Relaxed structures from a DFT study of Ge on Si's site near the interface of SiO2 on the polar faces of 4H-SiC

They can include metastable forms and reference structures, such as a clean host or a free molecule. Learned potentials proposed many of the starting structures, and made any amorphous part.

A periodic cell (C91GeH8O63Si119), relaxed in r2SCAN:
282
Lattice="11.0972 0 0 -0.4268 11.089 0 -0.8096 0.6209 25.9901" pbc="T T T"
O 8.572 6.559 0.049
C 9.62 5.695 0.392
C 4.117 4.623 0.498
C 4.973 1.65 0.626
C 3.147 7.629 0.629
C 10.889 0.069 0.742
C 7.982 1.078 0.746
C 1.138 5.211 0.745
C 6.009 6.897 0.657
C 8.26 9.182 0.663
C 2.335 10.545 0.749
C 1.947 2.338 0.757
C 10.118 2.934 0.794
C 7.113 3.935 0.751
C 0.173 8.254 0.78
C 5.304 9.835 0.779
Si 3.667 2.894 1.222
Si 2.839 5.834 1.185
Si 6.632 2.218 1.335
Si 8.876 4.225 1.316
Si 5.777 5.143 1.268
Si -0.099 6.499 1.347
Ge 7.701 7.477 1.3
Si 4.816 8.12 1.33
Si 1.883 8.811 1.333
Si 7.018 10.396 1.269
Si 4.045 11.06 1.349
Si 1.486 0.637 1.369
Si 0.686 3.52 1.399
Si 9.989 9.482 1.358
Si 9.679 1.303 1.496
C 2.792 5.835 3.13
C 6.62 2.156 3.222
C 3.65 2.893 3.155
C 8.785 4.343 3.208
C 5.76 5.112 3.174
C -0.197 6.544 3.224
C 7.907 7.303 3.231
C 4.889 8.077 3.213
C 1.917 8.797 3.221
C 10.014 9.508 3.241
C 7.044 10.316 3.189
C 4.051 11.039 3.231
C 1.489 0.654 3.252
C 9.629 1.363 3.329
C 0.658 3.584 3.268
Si 3.204 1.176 3.849
Si 5.336 3.388 3.831
Si 2.375 4.116 3.82
Si 7.475 5.569 3.819
Si 4.481 6.34 3.82
Si 1.518 7.059 3.827
Si 6.601 8.576 3.832
Si 6.186 0.434 3.854
Si 0.235 1.877 3.92
Si 8.331 2.624 3.865
Si 10.48 4.827 3.867
Si 9.621 7.785 3.853
Si 3.618 9.309 3.859
Si 0.633 10.016 3.87
Si 8.742 10.736 3.896
C 6.187 0.414 5.747
C 5.335 3.377 5.734
C 2.368 4.118 5.731
C 7.47 5.583 5.72
C 4.479 6.338 5.723
C 1.511 7.064 5.729
C 9.61 7.793 5.744
C 6.611 8.558 5.727
C 3.202 1.168 5.754
C 0.221 1.886 5.792
C 8.321 2.626 5.752
C 10.467 4.841 5.751
C 3.624 9.3 5.753
C 0.638 10.021 5.766
C 8.742 10.743 5.775
Si 7.889 7.315 6.345
Si 1.5 0.66 6.4
Si 9.598 1.387 6.379
Si 6.608 2.135 6.368
Si 3.635 2.887 6.382
Si 0.662 3.62 6.373
Si 8.752 4.353 6.359
Si 5.755 5.105 6.351
Si 2.784 5.838 6.373
Si -0.195 6.567 6.359
Si 4.903 8.062 6.365
Si 1.923 8.79 6.38
Si 10.029 9.519 6.389
Si 7.033 10.273 6.39
Si 4.054 11.023 6.386
C 8.75 4.353 8.239
C 5.747 5.108 8.236
C -0.195 6.576 8.238
C 7.881 7.327 8.225
C 1.496 0.664 8.289
C 9.593 1.386 8.253
C 6.6 2.124 8.254
C 3.632 2.881 8.282
C 0.662 3.623 8.253
C 2.777 5.838 8.273
C 4.904 8.061 8.261
C 1.923 8.791 8.273
C 10.027 9.528 8.275
C 7.029 10.275 8.282
C 4.051 11.017 8.284
Si 10.056 3.102 8.847
Si 7.011 3.855 8.835
Si 9.179 6.109 8.822
Si 7.89 0.914 8.913
Si 4.9 1.649 8.937
Si 1.927 2.397 8.922
Si 4.052 4.605 8.914
Si 1.07 5.342 8.907
Si 6.182 6.828 8.884
Si 3.205 7.562 8.914
Si 0.214 8.295 8.898
Si 8.312 9.04 8.899
Si 5.324 9.781 8.921
Si 2.347 10.518 8.914
Si -0.648 11.26 8.905
C 10.064 3.092 10.71
C 6.998 3.846 10.687
C 9.174 6.116 10.673
C 7.89 0.919 10.825
C 1.921 2.405 10.83
C 4.051 4.606 10.824
C 1.065 5.34 10.819
C 6.179 6.827 10.784
C 3.205 7.565 10.822
C 0.206 8.292 10.79
C 8.307 9.042 10.796
C 5.321 9.781 10.827
C 2.339 10.52 10.804
C -0.655 11.27 10.798
C 4.893 1.647 10.868
Si 8.745 4.352 11.107
Si 1.484 0.671 11.414
Si 5.784 5.09 11.393
Si -0.246 6.558 11.4
Si 7.894 7.296 11.392
Si 1.908 8.796 11.422
Si 10.025 9.539 11.399
Si 7.031 10.277 11.445
Si 9.599 1.423 11.454
Si 6.618 2.162 11.454
Si 3.613 2.897 11.504
Si 0.616 3.618 11.458
Si 2.777 5.84 11.457
Si 4.913 8.057 11.467
Si 4.033 10.995 11.484
C 8.748 4.337 12.831
C 1.485 0.674 13.273
C 5.824 5.078 13.276
C -0.277 6.532 13.303
C 7.909 7.269 13.291
C 1.886 8.794 13.298
C 10.024 9.556 13.27
C 7.027 10.279 13.337
C 9.593 1.451 13.434
C 6.629 2.175 13.389
C 0.574 3.623 13.413
C 2.792 5.855 13.364
C 4.927 8.053 13.414
C 4.026 10.978 13.407
C 3.591 2.916 13.472
Si 7.645 5.436 13.807
Si 8.365 2.877 13.889
Si 10.205 4.791 13.859
Si 4.562 6.296 13.932
Si 1.429 7.07 13.903
Si 9.604 7.813 13.857
Si 0.624 10.042 13.894
Si 8.737 10.777 13.936
Si 6.173 0.429 13.975
Si 3.168 1.142 13.978
Si 0.234 1.87 13.999
Si 5.356 3.411 13.971
Si 2.254 4.192 14.05
Si 6.67 8.526 13.973
Si 3.562 9.214 14.041
C 8.729 4.405 15.157
H 1.266 7.144 15.349
O 9.545 7.949 15.489
O 0.669 10.206 15.542
O 6.038 0.452 15.591
O 2.954 1.016 15.612
O 5.515 3.623 15.605
O 4.793 6.16 15.563
O 6.996 8.567 15.608
O 8.743 10.523 15.57
O 0.432 1.656 15.662
O 1.994 4.478 15.666
O 3.322 8.944 15.659
Si 8.495 9.013 16.14
Si 1.525 0.536 16.24
H 8.71 4.447 16.244
Si 5.184 4.91 16.533
H 10.387 1.773 17.078
Si 2.396 5.13 17.105
O 2.445 6.746 17.099
Si 3.066 8.248 17.12
Si 6.195 0.776 17.154
O 7.421 1.817 17.309
O 3.875 4.561 17.418
O 6.271 5.285 17.663
O 8.764 8.968 17.708
O 4.858 1.483 17.763
O 4.525 8.198 17.798
O 1.192 11.487 17.846
O 9.993 1.544 17.932
O 6.06 10.431 17.87
O 2.062 9.094 18.073
O 1.486 4.59 18.33
Si 8.589 2.171 18.373
O 8.72 3.789 18.533
Si 5.57 9.085 18.637
O 8.951 6.49 18.703
Si 8.381 7.994 18.937
O 6.768 8.073 19.02
Si 1.458 10.308 18.963
Si 4.541 2.241 19.17
O 2.988 2.659 19.345
Si 5.88 5.052 19.261
O 5.496 3.495 19.431
Si 8.7 5.092 19.499
Si 1.85 3.749 19.683
H 4.822 5.943 19.727
O 0.073 9.974 19.722
O 8.14 1.45 19.751
O 4.862 9.567 19.994
O 7.223 5.257 20.144
O 0.503 3.014 20.208
O 2.503 10.666 20.167
O 4.954 1.174 20.303
O 9.009 8.593 20.284
O 9.789 4.886 20.671
Si 4.051 10.772 20.677
O 2.33 4.754 20.895
Si 10.052 9.679 20.857
Si 8.643 1.173 21.255
Si -0.543 3.604 21.314
O 9.234 11.003 21.298
O 9.477 2.487 21.717
O 0.802 6.67 21.904
O 7.322 0.94 22.173
Si 1.557 5.272 22.237
O -0.385 9.006 22.175
O 4.498 10.679 22.233
O 0.377 4.169 22.545
Si 0.025 7.65 22.93
Si 5.6 11.565 23.044
O 2.51 5.568 23.512
O 9.816 6.916 23.607
O 5.215 1.645 23.772
O 1.072 7.963 24.124
O 4.051 3.722 24.19
O 8.862 4.458 24.181
O 3.869 8.137 24.212
O 6.582 8.348 24.206
O 9.78 1.993 24.283
O 5.088 5.999 24.289
O 2.414 10.119 24.333
O 8.707 10.365 24.293
O 6.15 10.756 24.314
O 0.019 11.204 24.317
O 2.629 1.581 24.367
Si 3.674 5.205 24.59
Si 4.075 2.232 24.728
Si 9.656 5.787 24.773
Si 5.28 7.539 24.776
Si 2.417 8.565 24.772
Si 7.282 9.73 24.801
Si 1.514 11.313 24.898
Si 9.651 11.592 24.863
Si 8.844 3.074 25.056
O 7.468 2.141 25.335
O 0.109 5.518 25.303
H 6.303 4.531 25.645
H 1.033 2.991 25.655
H -0.644 8.867 25.674
H 4.464 10.464 25.676

A periodic cell (C91GeH8O63Si119), relaxed in r2SCAN:
282
Lattice="11.0972 0 0 -0.4268 11.089 0 -0.8096 0.6209 25.9901" pbc="T T T"
C 4.06 4.622 0.496
C 4.935 1.63 0.64
C 3.164 7.622 0.616
C 7.962 1.045 0.731
C 0.989 5.291 0.718
C 6.098 6.843 0.671
C 8.293 9.082 0.672
C 10.861 0.109 0.752
C 1.89 2.375 0.752
C 10.022 3.037 0.775
C 7.035 3.89 0.768
C 9.236 6.015 0.781
C 0.182 8.284 0.795
C 5.307 9.812 0.776
C 2.321 10.555 0.751
Si 3.627 2.891 1.226
Si 2.762 5.846 1.161
Si 6.598 2.175 1.341
Si 5.729 5.118 1.285
Ge 7.862 7.307 1.342
Si 4.865 8.084 1.325
Si 1.894 8.814 1.334
Si 7.034 10.33 1.264
Si 1.464 0.657 1.371
Si 0.612 3.572 1.376
Si 8.746 4.297 1.378
Si -0.204 6.574 1.425
Si 9.991 9.504 1.368
Si 4.037 11.039 1.355
Si 9.639 1.356 1.486
C 2.754 5.839 3.119
C 6.596 2.148 3.229
C 3.622 2.894 3.156
C 5.731 5.108 3.189
C 4.88 8.069 3.212
C 1.906 8.801 3.225
C 7.035 10.308 3.188
C 4.037 11.032 3.235
C 1.471 0.664 3.253
C 9.605 1.383 3.323
C 0.621 3.605 3.255
C 8.738 4.353 3.254
C -0.22 6.567 3.28
C 7.876 7.317 3.296
C 10.001 9.517 3.252
Si 5.311 3.383 3.838
Si 2.343 4.122 3.815
Si 4.451 6.338 3.82
Si 1.499 7.068 3.845
Si 6.589 8.571 3.847
Si 6.173 0.426 3.856
Si 3.187 1.175 3.851
Si 0.213 1.891 3.914
Si 8.301 2.628 3.884
Si 10.447 4.84 3.886
Si 7.439 5.585 3.863
Si 9.589 7.802 3.896
Si 3.608 9.303 3.86
Si 0.621 10.022 3.875
Si 8.728 10.747 3.894
C 5.314 3.377 5.74
C 2.345 4.122 5.73
C 4.457 6.34 5.726
C 1.496 7.07 5.744
C 6.588 8.566 5.744
C 6.172 0.415 5.751
C 3.186 1.17 5.756
C 0.203 1.894 5.79
C 8.3 2.628 5.766
C 10.444 4.846 5.767
C 7.443 5.587 5.752
C 9.591 7.805 5.776
C 3.608 9.301 5.756
C 0.623 10.027 5.771
C 8.726 10.751 5.777
Si 1.483 0.666 6.401
Si 9.581 1.392 6.385
Si 6.588 2.135 6.376
Si 3.614 2.89 6.384
Si 0.642 3.626 6.379
Si 8.73 4.356 6.375
Si 5.73 5.107 6.363
Si 2.765 5.841 6.38
Si -0.213 6.575 6.374
Si 7.866 7.324 6.364
Si 4.884 8.065 6.374
Si 1.909 8.795 6.388
Si 10.013 9.53 6.401
Si 7.016 10.277 6.398
Si 4.038 11.023 6.388
C 5.727 5.11 8.247
C 7.864 7.331 8.241
C 1.481 0.669 8.292
C 9.579 1.391 8.259
C 6.583 2.127 8.26
C 3.615 2.885 8.285
C 0.646 3.627 8.259
C 8.733 4.356 8.252
C 2.761 5.84 8.28
C -0.21 6.58 8.25
C 4.887 8.063 8.269
C 1.908 8.796 8.28
C 10.013 9.535 8.285
C 7.016 10.28 8.29
C 4.036 11.02 8.287
Si 6.994 3.857 8.842
Si 9.164 6.113 8.833
Si 7.876 0.918 8.919
Si 4.884 1.651 8.941
Si 1.912 2.4 8.927
Si 10.041 3.106 8.855
Si 4.035 4.608 8.921
Si 1.055 5.345 8.915
Si 6.165 6.83 8.893
Si 3.189 7.565 8.92
Si 0.199 8.3 8.906
Si 8.298 9.045 8.908
Si 5.31 9.783 8.925
Si 2.333 10.522 8.918
Si -0.662 11.266 8.912
C 10.052 3.095 10.717
C 6.986 3.849 10.694
C 9.163 6.119 10.682
C 7.879 0.923 10.831
C 1.908 2.409 10.834
C 4.038 4.609 10.83
C 1.052 5.343 10.826
C 6.167 6.83 10.792
C 3.193 7.567 10.827
C 0.194 8.295 10.797
C 8.297 9.045 10.804
C 5.31 9.784 10.83
C 2.328 10.524 10.807
C -0.667 11.274 10.805
C 4.881 1.65 10.871
Si 8.733 4.354 11.113
Si 1.473 0.675 11.417
Si 5.772 5.093 11.399
Si -0.257 6.561 11.407
Si 7.882 7.299 11.399
Si 1.897 8.799 11.427
Si 10.014 9.543 11.406
Si 7.021 10.279 11.448
Si 9.588 1.426 11.46
Si 6.606 2.164 11.458
Si 3.602 2.901 11.506
Si 0.605 3.622 11.464
Si 2.765 5.844 11.463
Si 4.902 8.06 11.471
Si 4.022 10.998 11.485
C 8.739 4.339 12.837
C 1.477 0.677 13.274
C 5.815 5.08 13.281
C -0.285 6.534 13.31
C 7.9 7.271 13.297
C 1.878 8.797 13.302
C 10.016 9.559 13.276
C 7.021 10.28 13.337
C 9.584 1.453 13.44
C 6.619 2.176 13.393
C 0.565 3.626 13.419
C 2.783 5.859 13.37
C 4.919 8.055 13.415
C 4.019 10.98 13.407
C 3.583 2.92 13.47
Si 7.636 5.438 13.812
Si 8.355 2.879 13.895
Si 10.195 4.793 13.865
Si 4.553 6.299 13.934
Si 1.42 7.073 13.908
Si 9.596 7.816 13.862
Si 0.618 10.046 13.897
Si 8.729 10.779 13.941
Si 6.168 0.427 13.973
Si 3.164 1.147 13.971
Si 0.226 1.874 14.002
Si 5.347 3.412 13.973
Si 6.661 8.527 13.976
Si 3.556 9.217 14.041
Si 2.247 4.195 14.053
C 8.719 4.408 15.163
H 1.259 7.149 15.355
O 9.537 7.951 15.494
O 0.67 10.214 15.545
O 6.053 0.429 15.589
O 2.959 1.028 15.604
O 5.509 3.624 15.607
O 4.789 6.164 15.566
O 6.987 8.568 15.611
O 8.733 10.524 15.575
O 0.431 1.663 15.665
O 1.993 4.479 15.671
O 3.325 8.944 15.66
Si 8.485 9.014 16.145
Si 1.532 0.548 16.232
H 8.699 4.449 16.248
Si 5.184 4.913 16.533
Si 6.217 0.749 17.149
H 10.399 1.753 17.095
Si 2.396 5.131 17.108
O 2.439 6.748 17.105
Si 3.077 8.244 17.118
O 7.443 1.788 17.311
O 3.878 4.568 17.422
O 4.88 1.458 17.746
O 6.274 5.282 17.662
O 8.751 8.967 17.713
O 4.541 8.176 17.788
O 1.223 11.508 17.833
O 6.076 10.408 17.874
O 10.009 1.528 17.952
O 2.089 9.106 18.071
O 1.495 4.58 18.334
Si 8.601 2.156 18.379
O 8.722 3.779 18.511
Si 5.574 9.066 18.64
O 8.947 6.486 18.696
Si 8.386 7.99 18.944
Si 1.473 10.326 18.942
Si 4.554 2.216 19.146
O 6.775 8.066 19.051
O 2.991 2.599 19.281
Si 5.882 5.039 19.258
O 5.488 3.483 19.417
Si 8.702 5.08 19.479
O 0.055 10.015 19.643
Si 1.88 3.7 19.656
H 4.833 5.935 19.733
O 8.15 1.458 19.77
O 4.84 9.549 19.982
O 7.23 5.231 20.138
O 0.526 2.993 20.199
O 2.495 10.671 20.173
O 4.967 1.159 20.289
O 9.041 8.588 20.281
O 9.804 4.873 20.636
Si 4.049 10.764 20.67
Si 10.085 9.697 20.814
O 2.435 4.65 20.878
Si 8.662 1.173 21.271
Si -0.519 3.606 21.291
O 9.248 10.993 21.302
O 9.515 2.482 21.723
O 1.063 6.709 21.742
O -0.232 9.033 22.07
O 7.342 0.938 22.2
Si 1.651 5.254 22.17
O 4.509 10.67 22.221
O 0.406 4.228 22.492
Si 0.199 7.643 22.745
Si 5.616 11.528 23.056
O 9.978 6.786 23.184
O 2.526 5.515 23.507
O 5.221 1.574 23.828
O 1.136 7.923 24.041
O 8.852 4.447 24.085
O 4.102 3.697 24.213
O 3.926 8.176 24.239
O 9.774 2.025 24.307
O 5.078 5.985 24.289
O 6.677 8.244 24.293
O 2.395 10.117 24.329
O 8.713 10.378 24.304
O 6.156 10.65 24.285
O 0.006 11.227 24.324
O 2.62 1.582 24.362
Si 9.614 5.861 24.451
Si 3.677 5.174 24.598
Si 4.074 2.204 24.746
Si 5.307 7.509 24.801
Si 2.439 8.56 24.756
Si 7.318 9.682 24.818
Si 1.503 11.316 24.899
Si 9.639 11.619 24.875
Si 8.808 3.113 25.037
O 7.452 2.136 25.319
O -0.075 5.656 25.276
O 8.567 6.742 25.333
H 0.999 3.008 25.647
H 6.255 4.495 25.663
H -0.645 8.859 25.689
H 4.465 10.445 25.673

A periodic cell (C91GeH8O63Si119, charge +1, net moment 1 μB), relaxed in r2SCAN:
282
Lattice="11.0972 0 0 -0.4268 11.089 0 -0.8096 0.6209 25.9901" pbc="T T T"
C 4.057 4.622 0.489
C 4.933 1.63 0.634
C 3.165 7.623 0.608
C 10.861 0.109 0.744
C 7.963 1.045 0.719
C 1.889 2.376 0.746
C 0.983 5.286 0.702
C 6.1 6.842 0.663
C 8.295 9.081 0.665
C 2.321 10.557 0.743
C 10.02 3.034 0.767
C 7.032 3.888 0.76
C 9.24 6.01 0.765
C 0.184 8.285 0.787
C 5.307 9.812 0.768
Si 3.625 2.893 1.22
Si 2.762 5.851 1.155
Si 6.592 2.174 1.334
Si 5.726 5.119 1.278
Ge 7.858 7.314 1.337
Si 4.865 8.086 1.318
Si 1.897 8.819 1.327
Si 7.031 10.331 1.256
Si 4.034 11.04 1.348
Si 1.463 0.658 1.364
Si 0.606 3.569 1.371
Si 8.743 4.293 1.371
Si -0.205 6.584 1.422
Si 9.99 9.508 1.362
Si 9.638 1.355 1.48
C 2.752 5.838 3.112
C 1.471 0.664 3.247
C 6.597 2.146 3.222
C 3.622 2.893 3.151
C 0.621 3.604 3.249
C 8.738 4.352 3.246
C 5.731 5.107 3.183
C 4.88 8.068 3.205
C 1.907 8.801 3.218
C 10.003 9.516 3.246
C 7.037 10.307 3.18
C 4.037 11.031 3.229
C 9.605 1.382 3.317
C -0.22 6.566 3.273
C 7.878 7.315 3.288
Si 3.186 1.175 3.847
Si 5.31 3.383 3.833
Si 2.342 4.122 3.811
Si 4.45 6.338 3.815
Si 1.501 7.07 3.842
Si 6.587 8.573 3.841
Si 6.171 0.425 3.852
Si 0.212 1.891 3.91
Si 8.3 2.628 3.879
Si 10.446 4.839 3.881
Si 7.437 5.584 3.859
Si 9.588 7.805 3.894
Si 3.608 9.304 3.856
Si 0.621 10.024 3.871
Si 8.727 10.747 3.89
C 6.173 0.413 5.746
C 5.315 3.376 5.734
C 2.346 4.121 5.725
C 7.444 5.586 5.747
C 4.457 6.339 5.72
C 1.497 7.069 5.738
C 6.589 8.564 5.737
C 3.187 1.168 5.751
C 0.204 1.893 5.786
C 8.3 2.627 5.761
C 10.445 4.846 5.761
C 9.592 7.804 5.772
C 3.61 9.3 5.751
C 0.625 10.026 5.766
C 8.727 10.75 5.772
Si 1.485 0.664 6.399
Si 9.583 1.391 6.382
Si 6.589 2.133 6.373
Si 3.616 2.887 6.381
Si 0.643 3.624 6.377
Si 8.732 4.354 6.372
Si 5.732 5.104 6.36
Si 2.766 5.838 6.378
Si -0.211 6.573 6.371
Si 7.868 7.322 6.362
Si 4.886 8.062 6.371
Si 1.911 8.793 6.386
Si 10.016 9.528 6.399
Si 7.018 10.275 6.395
Si 4.04 11.021 6.386
C 8.734 4.355 8.248
C 5.728 5.109 8.242
C -0.209 6.579 8.246
C 7.865 7.331 8.237
C 1.482 0.669 8.288
C 9.579 1.39 8.256
C 6.584 2.125 8.257
C 3.616 2.884 8.281
C 0.647 3.627 8.256
C 2.761 5.84 8.276
C 4.888 8.062 8.264
C 1.909 8.795 8.276
C 10.014 9.535 8.281
C 7.017 10.279 8.286
C 4.037 11.019 8.283
Si 6.996 3.855 8.841
Si 9.167 6.112 8.831
Si 7.878 0.916 8.919
Si 4.886 1.649 8.941
Si 1.914 2.398 8.927
Si 10.043 3.104 8.855
Si 4.036 4.605 8.921
Si 1.057 5.343 8.915
Si 6.167 6.828 8.893
Si 3.192 7.563 8.92
Si 0.202 8.298 8.905
Si 8.3 9.044 8.908
Si 5.312 9.781 8.924
Si 2.335 10.52 8.917
Si -0.66 11.264 8.912
C 10.054 3.093 10.716
C 6.986 3.847 10.691
C 9.164 6.119 10.679
C 7.88 0.922 10.828
C 1.91 2.409 10.831
C 4.039 4.609 10.826
C 1.054 5.342 10.823
C 6.168 6.829 10.788
C 3.194 7.567 10.824
C 0.195 8.295 10.794
C 8.297 9.044 10.801
C 5.311 9.783 10.827
C 2.329 10.523 10.804
C -0.666 11.274 10.802
C 4.882 1.65 10.868
Si 8.73 4.357 11.113
Si 1.473 0.676 11.419
Si 5.771 5.094 11.4
Si -0.257 6.562 11.41
Si 7.882 7.3 11.401
Si 1.897 8.8 11.429
Si 10.014 9.543 11.408
Si 9.587 1.426 11.466
Si 6.606 2.164 11.462
Si 3.602 2.902 11.51
Si 0.605 3.623 11.468
Si 2.765 5.845 11.466
Si 4.902 8.061 11.474
Si 7.02 10.28 11.451
Si 4.022 10.998 11.487
C 8.743 4.334 12.836
C 1.479 0.676 13.272
C 5.818 5.078 13.278
C -0.284 6.533 13.309
C 7.903 7.269 13.295
C 1.879 8.795 13.301
C 10.018 9.557 13.275
C 7.023 10.278 13.336
C 9.586 1.451 13.439
C 6.621 2.175 13.392
C 0.568 3.625 13.416
C 2.785 5.858 13.369
C 4.921 8.053 13.413
C 4.021 10.978 13.405
C 3.585 2.92 13.469
Si 7.638 5.437 13.815
Si 8.356 2.878 13.899
Si 10.196 4.793 13.868
Si 4.556 6.298 13.938
Si 1.422 7.073 13.912
Si 9.596 7.816 13.866
Si 0.619 10.046 13.9
Si 8.73 10.777 13.945
Si 6.168 0.426 13.976
Si 3.165 1.146 13.974
Si 0.228 1.874 14.006
Si 5.349 3.412 13.977
Si 6.663 8.527 13.979
Si 3.556 9.215 14.046
Si 2.247 4.195 14.057
C 8.719 4.408 15.162
H 1.259 7.148 15.358
O 9.537 7.95 15.495
O 0.671 10.216 15.544
O 6.051 0.427 15.589
O 2.961 1.026 15.603
O 5.513 3.625 15.606
O 4.794 6.162 15.564
O 6.989 8.566 15.609
O 8.734 10.523 15.575
O 0.435 1.664 15.663
O 1.989 4.48 15.67
O 3.324 8.939 15.658
Si 1.534 0.548 16.236
H 8.698 4.45 16.248
Si 8.486 9.013 16.15
Si 5.185 4.912 16.538
H 10.407 1.766 17.108
Si 2.394 5.13 17.111
O 2.439 6.746 17.101
Si 3.077 8.242 17.122
Si 6.221 0.744 17.152
O 7.449 1.782 17.303
O 3.875 4.564 17.417
O 4.884 1.454 17.748
O 6.274 5.282 17.664
O 8.753 8.967 17.716
O 4.542 8.174 17.786
O 1.225 11.509 17.834
O 6.081 10.402 17.869
O 10.012 1.527 17.958
O 2.087 9.107 18.068
O 1.494 4.575 18.334
Si 8.601 2.156 18.377
O 8.721 3.778 18.504
Si 5.576 9.062 18.64
O 8.949 6.485 18.692
Si 8.387 7.987 18.946
Si 1.472 10.325 18.943
Si 4.557 2.213 19.148
O 6.775 8.061 19.05
O 2.993 2.596 19.279
Si 5.885 5.038 19.263
O 5.491 3.481 19.416
Si 8.704 5.078 19.474
O 0.052 10.016 19.638
Si 1.881 3.693 19.656
H 4.834 5.932 19.737
O 8.144 1.459 19.767
O 4.842 9.548 19.98
O 7.234 5.229 20.139
O 0.529 2.986 20.202
O 2.493 10.667 20.174
O 4.967 1.158 20.293
O 9.041 8.585 20.284
O 9.809 4.871 20.629
Si 4.048 10.761 20.667
Si 10.082 9.699 20.808
O 2.435 4.645 20.878
Si 8.659 1.173 21.265
Si -0.52 3.603 21.286
O 9.245 10.994 21.301
O 9.511 2.482 21.722
O 1.065 6.71 21.737
O -0.231 9.04 22.067
O 7.342 0.937 22.201
Si 1.647 5.252 22.163
O 4.505 10.665 22.22
O 0.399 4.231 22.492
Si 0.2 7.648 22.733
Si 5.614 11.523 23.047
O 9.977 6.791 23.175
O 2.519 5.513 23.506
O 5.222 1.566 23.83
O 1.134 7.924 24.036
O 8.845 4.449 24.082
O 4.109 3.698 24.21
O 3.93 8.178 24.233
O 9.773 2.024 24.301
O 5.079 5.983 24.285
O 6.686 8.236 24.292
O 2.4 10.119 24.325
O 8.714 10.374 24.299
O 6.154 10.644 24.281
O 0.006 11.225 24.318
O 2.616 1.588 24.358
Si 9.613 5.86 24.431
Si 3.677 5.173 24.586
Si 4.073 2.203 24.735
Si 2.44 8.561 24.741
Si 5.309 7.508 24.789
Si 7.319 9.681 24.806
Si 1.504 11.318 24.887
Si 9.639 11.617 24.863
Si 8.805 3.111 25.026
O 7.449 2.133 25.314
O -0.08 5.667 25.273
O 8.579 6.745 25.332
H 0.997 3.009 25.64
H 6.252 4.491 25.655
H -0.642 8.858 25.681
H 4.466 10.445 25.665
